Simulation summary

Compound & Symmetry & System & Method & WF [eV] & expt. \\
\hline
(101) EuPd₂Sb₂ surface & P4/nmm & half a plane of Eu termination above PdSb & r2SCAN meta-GGA & 3.44 & - \\
LaCu2Si2 & I4/mmm & (101) surface, ending in La over Cu & r2SCAN meta-GGA & 1.88 & - \\
(0001) Y₅Ir₃ surface & P6₃/mcm & Y₃Ir₃ termination above 2 Y & r2SCAN meta-GGA & 3.36 & - \\
(0001) Hf₃NbAl₈ surface & R3m & 3 Al termination above Hf, Al, Hf, 3 Al and Nb & r2SCAN meta-GGA & 4.12 & - \\
(112) ytterbium nickel borocarbide surface & I4/mmm & B termination above YbNi₂C & r2SCAN meta-GGA & 4.18 & - \\
(001) SrIrO₄ surface & Pbcm & SrO termination above O & r2SCAN meta-GGA & 3.10 & - \\
Nd2AlGe6 & C2/m & (11-1) surface, ending in 2 Ge over Al & r2SCAN meta-GGA & 4.32 & - \\
TiO & P-62m & (10-10) surface, ending in half a plane of TiO over Ti & r2SCAN meta-GGA & 3.78 & TiO (phase not stated): work function = 4.7 eV (photoemission spectroscopy) \\
SmPdP & P63/mmc & (10-10) surface, ending in PdP over 2 Sm & r2SCAN meta-GGA & 4.09 & - \\
(001) Nb₁₅MoO₄₁ surface & C2 & O termination above O and Nb & r2SCAN meta-GGA & 8.52 & - \\
A15 Mo3Sn & Pm-3n & (111) surface, ending in half a plane of Sn over 3 Mo & r2SCAN meta-GGA & 4.22 & - \\
Sm3Ru & Pnma & (001) surface, ending in Ru over Sm & r2SCAN meta-GGA & 3.09 & - \\